DFT results

We ran RPBE//r²SCAN+rVV10 on the removal of one surface atom as RuCl(g) on (2×2) phase of oxygen on Ru(0001) (0.25 monolayer, threefold hcp sites) after chlorine adsorption to a coverage of 7.9 atoms nm⁻² (1.01 nm² slab cell) (remark: not checked against measurements; an upper bound) and found that its E_removal (easiest site found, any ligands from the surface) is 4.80 eV. We ran PBEsol ΔSCF on r²SCAN+rVV10 geometries on an O atom (in C4H10O3P; bonded to H and P, and to Zr of the surface; donating an H bond to O) of reacted BuPO3H2 (split into C4H10O3P (on Zr) and H (on O)) on hydroxyl-covered monoclinic ZrO₂(-111) with a bridging OH density of 4.5 × 10¹⁴ cm⁻² (surface coverage 0.75 nm⁻²) (remark: not checked against measurements; other products may be lower) and found that its core-level O 1s binding-energy shift (relative to O bonded to H and P in gaseous BuPO3H2) is -1.95 eV. We ran PBE0-D3(BJ)/SMD//B3LYP-D4 on the aqueous cleavage of the B-O bond of B(OH)2-OSi(OH)3 (a cluster model of borosilicate glass) by NH2OH (by its O) (3 additional explicit H₂O, etchant at 1 mol L⁻¹, associative reaction path) (remark: this method missed its lab check) and found that its Gibbs energy of activation at 25 °C taken as the largest increase from the reactants or any preceding minimum is 49.5 kJ mol⁻¹ and its log10 of the per-bond transition state theory rate in s⁻¹ at 25 °C in 1 M etchant is 4.1. We ran ωB97M-V//ωB97X-D3(BJ) on the formation of the ReO⁺/NH₂⁻ ion pair in electron collisions with free ReO(NH₂) molecules (remark: not checked against measurements; a ground state's spin is unsure) and found that its thermodynamic energy threshold E_thr at 0 K is 12.16 eV. We ran HSE06 (partly with r²SCAN force constants) + T-matrix and Boltzmann transport on a substitutional F impurity at the As site (F(As)) in zinc-blende BAs (charge state -1, 1 unpaired electron, off-center F, free-carrier scattering neglected, defect concentration 1×10²⁰ cm⁻³) (remark: the same calculation in r2SCAN missed its lab check on dopants that give free carriers; leaves out scattering by the defect's spin or reorientation) and found that its drop in κ_lat at T = 300 K is 93 % and its increase in inverse thermal conductivity at 300 K is 8.5 m K/kW. We ran r²SCAN on P on N's site in beta-Si3N4 (P63/m) (on the N site with 3 Si neighbours at a mean 1.73 Å, net spin 0 μB at charge +2 and 1 μB at charge +1) (remark: one charge is never the lowest (negative U); such values missed their lab check) and found that its full width at half maximum of the emission band at 0 K for electron capture at charge +2 is 0.62 eV. We ran PBEsol ΔSCF on r²SCAN+rVV10 geometries on a Zr atom (in C11H24N3Zr; bonded to 3 N and 5 C, and to O of the surface) of reacted ZrCp(NMe2)3 (turned into C11H24N3Zr (with H from the slab, on O)) on α-cristobalite SiO₂(101) surface with 4.9 single silanol groups per nm² (surface coverage 0.61 nm⁻²) (remark: not checked against measurements; other products may be lower; less sure for a transition metal in a compound) and found that its core-level Zr 3d5/2 binding-energy shift (relative to Zr bonded to 3 N and 5 C in gaseous ZrCp(NMe2)3) is 0.95 eV. When the fragmentation of an isolated Pt(CO)₂(PH₃) molecule into Pt(CO)(PH₃)⁻ and CO upon electron attachment is calculated with B2GP-PLYP-D3(BJ)//ωB97X-D3(BJ) (remark: not checked against measurements), the thermodynamic energy threshold E_thr at 0 K is 0.95 eV. When the Si-N hydrolysis reaction, assisted by H₂PO₄⁻, in aqueous etching of silicon nitride (modeled as a Si(NH₂)₃-NH₂ cluster) (3 additional explicit H₂O, etchant at 1 mol L⁻¹, associative reaction path) is calculated with B3LYP-D4/C-PCM (remark: this method missed its lab check; ωB97M-V's Si-N barriers are far below those from measured etch rates), the free energy rise between the two structures that determine the ωB97M-V barrier (25 °C) is 81.3 kJ mol⁻¹. We ran rev-vdW-DF2//r²SCAN+rVV10 on the reaction C2H2(g) → C2H2* (addition to dangling bonds; one C atom bonds to each site) at neighbouring atoms of two dimers in one row (bare Si and bare Si) on 2×1 reconstruction of the clean Si(001) surface (in-plane supercell area 2.36 nm²) (remark: not checked against measurements; a state with two lone dangling bonds may have a lower, spin-polarized form; other bonds change too) and found that its ΔE_rxn from the separated reactants to the product is -2.52 eV. We ran ωB97X-D3(BJ) on gaseous HfH2 (name: hafnium dihydride) and found that its Hirshfeld charge on Hf is 0.41 e and its Hirshfeld atomic charge of each H is -0.21 e. We ran r²SCAN ΔSCF on an O atom (neighbours Ga at 1.83 Å (which has 5 O), Zn at 1.83 Å (4 O), Ga at 1.85 Å (4 O); 2.98 Å from the defect) at an O vacancy holding one H (charge +1; as H on metal; the missing O was bonded to 3 Ga; nearest metals Ga at 1.9 Å, Ga at 2.4 Å, Ga at 2.6 Å, Ga at 3.0 Å and Zn at 3.3 Å) in amorphous gallium zinc oxide with an atomic Ga:Zn ratio of 2:1 (remark: not checked against measurements; a learned potential made the glass; includes a lasting rearrangement of the glass; without the cell's charged background, about 0.2 eV higher per unit of positive charge) and found that its oxygen 1s core-level binding energy minus its mean value in the film without defects is -0.65 eV. When Mo(NH₂)Br* + H* → Mo(NH₂)* + HBr* on the Mo/N-terminated β-Mo₂N(001) surface is calculated with harmonic transition-state theory on optB88-vdW//rev-vdW-DF2 (remark: the same calculation in rev-vdW-DF2 missed its lab check on barriers; the program warned about an electronic state; the saddle is only one stage's, and another may be higher; DFT didn't follow the whole path), the log10 of the forward rate coefficient in s⁻¹ per surface site at 200 °C, for unit coverages of the reactants is -15.1, the log10 of the forward rate coefficient in s⁻¹ per surface site at 300 °C, for unit coverages of the reactants is -9.9 and the log10 of the forward rate coefficient in s⁻¹ per surface site at 400 °C, for unit coverages of the reactants is -6.3. We ran ωB97M-V//ωB97X-D3(BJ) on the Cl-loss channel forming RuHCl₂⁻ in DEA to gaseous RuHCl₃ (remark: not checked against measurements; a ground state's spin is unsure) and found that its thermodynamic energy threshold E_thr at 0 K is -0.33 eV. When the process e⁻ + PtO(OH) → PtO + OH⁻ (dissociative attachment, gas phase) is calculated with r²SCAN-D4//ωB97X-D3(BJ) (remark: not checked against measurements), the thermodynamic energy threshold E_thr at 0 K is 1.92 eV. We ran RPBE//rev-vdW-DF2 on Al(C₂H₅)₂(a) → Al(C₂H₅)(a) + C₂H₅(a), IrAl(110), Al/Ir termination and found that its energy barrier for the surface reaction from the adsorbed initial state is 0.30 eV.